First-principles data

K2BC3F (space group Pmm2) by G0W0 from r²SCAN => calculated direct bandgap E_g,dir (G0W0 with SOC) 1.43 eV, lowest direct bandgap relative to the fundamental bandgap (one-shot GW with spin-orbit interaction) 0.00 eV
Li8TaNb7O24 (space group R3) by r²SCAN with independent particles and HSE06's gap => Abbe number (ν_d) 27.5, polarization anisotropy of the absorption onset 0.04 eV, high-frequency dielectric constant ε_∞ in the independent-particle approximation 4.59, theoretical maximum solar cell efficiency for a film 500 nm thick 0.0 %, optical absorption coefficient α at 589 nm 0.00 per μm